DFT results

orthorhombic ZrMoTi2Si4 (Pmmm) was studied in PET-OMat-S (machine-learned potential), where its atomic volume equals 16 Å^3/atom.
monoclinic CoPd2NiGe4 (Pm) (-1.5% (001) biaxial strain) was studied in GGA-PBEsol, where its atomic volume equals 14 Å^3/atom.